First-principles data

When the Nb3Ge (110)/YZn (110) interface is calculated with r²SCAN+rVV10, the ideal work of separation is 3.06 J m-2, the minimum distance across the interface d_min is 2.72 Å and the ΔΦ (Nb3Ge relative to YZn) is -0.0694 eV. We ran r²SCAN+rVV10 on the Co2Si (100)/HfSe3 (001) interface, coincidence cell 2 (remark: this method failed a lab check: work of separation) and found that its ideal work of separation is 1.90 J m-2. When the ZrS2 (0001)/MoSe2 (0001) interface, coincidence cell 2 is calculated with r²SCAN+rVV10, the ideal work of separation is 0.281 J m-2, the minimum distance across the interface d_min is 3.38 Å and the interfacial dipole energy is 0.217 eV. When the LuRh2 (111)/Cu (111) interface, coincidence cell 2 is calculated with r²SCAN+rVV10, the ideal work of separation is 3.42 J m-2, the minimum distance across the interface d_min is 2.40 Å and the ΔΦ (LuRh2 relative to Cu) is 0.302 eV. When Im-3m Ir3Ge7(100) on P63/mmc C(0001) is calculated with r²SCAN+rVV10, the ideal work of separation is 0.318 J m-2, the minimum distance across the interface d_min is 2.33 Å and the ΔΦ (Ir3Ge7 relative to C) is 0.331 eV. We ran r²SCAN+rVV10 on the AuSn (10-11)/LaMg2 (100) interface and found that its ideal work of separation is 2.87 J m-2, its minimum distance across the interface d_min is 2.62 Å and its ΔΦ (AuSn relative to LaMg2) is 1.42 eV. We ran r²SCAN+rVV10 on the Zr (10-11)/RuO2 (110) interface and found that its ideal work of separation is 6.82 J m-2, its minimum distance across the interface d_min is 2.01 Å and its ΔΦ (Zr relative to RuO2) is -1.69 eV. When the Sc5Si3 (0001)/hexagonal ZnS (0001)A [4H polytype] interface is calculated with r²SCAN+rVV10 (remark: this method failed a lab check: work of separation), the ideal work of separation is 2.31 J m-2. We ran r²SCAN+rVV10 on the K2PdCl4 (001)/BaTiF6 (10-10) interface and found that its ideal work of separation is 0.440 J m-2, its minimum distance across the interface d_min is 2.57 Å and its interfacial dipole energy is -1.41 eV. When P63/mmc Sr(0001) on I41/amd Mo2N(001), fit 3 is calculated with r²SCAN+rVV10, the ideal work of separation is 1.76 J m-2, the minimum distance across the interface d_min is 2.61 Å and the ΔΦ (Sr relative to Mo2N) is -0.869 eV. We ran r²SCAN+rVV10 on Cmce KO(010) on P4mm BaTiO3(100) and found that its ideal work of separation is 1.63 J m-2, its minimum distance across the interface d_min is 1.98 Å and its interfacial dipole energy is -3.33 eV. When Imma Ca3GeO(110) on Fm-3m CaF2(111), fit 3 is calculated with r²SCAN+rVV10, the ideal work of separation is 1.18 J m-2, the minimum distance across the interface d_min is 2.17 Å and the interfacial dipole energy is 1.51 eV. When I4/mmm Rb2CaH4(001) on Pm-3m BaSnO3(100) is calculated with r²SCAN+rVV10, the ideal work of separation is 1.31 J m-2, the minimum distance across the interface d_min is 1.82 Å and the interfacial dipole energy is -2.54 eV. When the Pd (100)/BaSrTi2O6 (110) [perovskite (100)] interface is calculated with r²SCAN+rVV10 (remark: this method failed a lab check: work of separation), the ideal work of separation is 1.93 J m-2. When the Li3As (10-11)/cubic GaN (100) interface, coincidence cell 2 is calculated with r²SCAN+rVV10, the ideal work of separation is 2.56 J m-2, the minimum distance across the interface d_min is 1.84 Å and the interfacial dipole energy is -1.57 eV. We ran r²SCAN+rVV10 on the Na (110)/Fe (110) interface, coincidence cell 2 and found that its ideal work of separation is 1.53 J m-2, its minimum distance across the interface d_min is 2.82 Å and its ΔΦ (Na relative to Fe) is -2.16 eV. When the Ti2AlC (0001)/W5Si3 (101) interface is calculated with r²SCAN+rVV10, the ideal work of separation is 4.50 J m-2, the minimum distance across the interface d_min is 2.47 Å and the ΔΦ (Ti2AlC relative to W5Si3) is -0.139 eV. We ran r²SCAN+rVV10 on Fd-3m Si(110) on Cc Cu2GeS3(010) and found that its ideal work of separation is 2.37 J m-2, its minimum distance across the interface d_min is 2.22 Å and its interfacial dipole energy is -0.108 eV. When the RbCl (110)/CuGaSe2 (110) interface is calculated with r²SCAN+rVV10, the ideal work of separation is 0.312 J m-2, the minimum distance across the interface d_min is 2.27 Å and the interfacial dipole energy is -1.46 eV. When the Sn (110)/LiTl (111) interface is calculated with r²SCAN+rVV10, the ideal work of separation is 1.40 J m-2, the minimum distance across the interface d_min is 2.82 Å and the ΔΦ (Sn relative to LiTl) is 1.33 eV. We ran r²SCAN+rVV10 on the Nb2B3 (010)/Ti5Si3 (10-11) interface and found that its ideal work of separation is 4.54 J m-2, its minimum distance across the interface d_min is 2.47 Å and its ΔΦ (Nb2B3 relative to Ti5Si3) is 0.674 eV. We ran r²SCAN+rVV10 on the LiTl (110)/PbS (110) interface (remark: this method failed a lab check: work of separation) and found that its ideal work of separation is 0.961 J m-2. When the Ge2As2Te5 (0001)/BaCu2Se2 (100) interface, coincidence cell 2 is calculated with r²SCAN+rVV10, the ideal work of separation is 0.632 J m-2, the minimum distance across the interface d_min is 2.52 Å and the interfacial dipole energy is -0.394 eV. We ran r²SCAN+rVV10 on Fd-3m TiW(111) [bcc (111)] on P63/m Si3N4(0001) (remark: this method failed a lab check: work of separation) and found that its ideal work of separation is 4.21 J m-2.